Computed values

Compound  System  Functional  Remark  Second-order elastic constant C11 [GPa]  Second-order elastic constant C22 [GPa]  Second-order elastic constant C33 [GPa]  Second-order elastic constant C23 [GPa]  Second-order elastic constant C13 [GPa]  Second-order elastic constant C12 [GPa]
ZrO₂:(Sr,W) in the polar Pca2₁ phase, on 6.25% and 6.25% of cation sites respectively  stress-free, one quasi-random Zr28Sr2W2O64 cell, single domain, axis 1 the long one and 3 along the polarization as counted from fluorite  DFT-PBEsol  not checked against measurements  308  344  333  119  99  124
ZrO₂:(Y,Mo) in the polar Pca2₁ phase, on 6.25% and 3.12% of cation sites respectively  stress-free, one quasi-random Zr29Y2MoO64 cell, single domain, axis 1 the long one and 3 along the polarization as counted from fluorite  DFT (r2SCAN)  not checked against measurements  292  358  358  111  79  104